crystal & space group & theory & result \\
\hline
Al$_{2}$NP & P3m1 & PET-OMAD-S (machine-learned potential) & elastic stiffness constant C$_{44}$ 52.98 GPa; VRH Poisson's ratio 0.308; empirically predicted hardness H$_{V}$ 7.692 GPa; longitudinal acoustic velocity (polycrystalline average) 8.172 km s⁻¹; aggregate shear-wave velocity V$_{S}$ 4.302 km s⁻¹; Debye characteristic temperature from elastic data 581.7 K \\
Ta$_{2}$NbRh & P4/mmm & PET-OMat-S (machine-learned potential) & elastic stiffness constant C$_{44}$ 54.12 GPa; VRH Poisson's ratio 0.352; longitudinal acoustic velocity (polycrystalline average) 4.670 km s⁻¹; aggregate shear-wave velocity V$_{S}$ 2.232 km s⁻¹; Debye characteristic temperature from elastic data 290.3 K \\
CoPdSi & F$\bar{4}$3m & DFT-r2SCAN & elastic stiffness constant C$_{44}$ 49.01 GPa; VRH Poisson's ratio 0.344; longitudinal acoustic velocity (polycrystalline average) 5.958 km s⁻¹; aggregate shear-wave velocity V$_{S}$ 2.903 km s⁻¹; Debye characteristic temperature from elastic data 407.2 K \\
BaSc$_{2}$O$_{2}$ & I4/mmm & MACE-MPA-0 (machine-learned potential) & elastic stiffness constant C$_{44}$ 15.44 GPa; VRH Poisson's ratio 0.222; longitudinal acoustic velocity (polycrystalline average) 4.288 km s⁻¹; aggregate shear-wave velocity V$_{S}$ 2.563 km s⁻¹; Debye characteristic temperature from elastic data 288.2 K \\
Mn$_{2}$CdGe & I4mm & PET-OMat-S (machine-learned potential) & elastic stiffness constant C$_{44}$ 32.12 GPa; VRH Poisson's ratio 0.161; longitudinal acoustic velocity (polycrystalline average) 3.313 km s⁻¹; aggregate shear-wave velocity V$_{S}$ 2.106 km s⁻¹; Debye characteristic temperature from elastic data 274.0 K \\
TiCu2Ag & P4mm & MACE-MPA-0 (machine-learned potential) & elastic stiffness constant C$_{44}$ 64.83 GPa; VRH Poisson's ratio 0.381; longitudinal acoustic velocity (polycrystalline average) 4.239 km s⁻¹; aggregate shear-wave velocity V$_{S}$ 1.858 km s⁻¹; Debye characteristic temperature from elastic data 254.7 K \\
TaPdGe & P6$_{3}$mc & PET-MAD-S 1.6 (machine-learned potential) & elastic stiffness constant C$_{44}$ 46.05 GPa; VRH Poisson's ratio 0.393; longitudinal acoustic velocity (polycrystalline average) 4.158 km s⁻¹; aggregate shear-wave velocity V$_{S}$ 1.747 km s⁻¹; Debye characteristic temperature from elastic data 233.6 K \\
Ag9Cu & P4/mmm & EAM (force field) & elastic stiffness constant C$_{44}$ 48.18 GPa; VRH Poisson's ratio 0.366; longitudinal acoustic velocity (polycrystalline average) 3.811 km s⁻¹; aggregate shear-wave velocity V$_{S}$ 1.751 km s⁻¹; Debye characteristic temperature from elastic data 230.0 K \\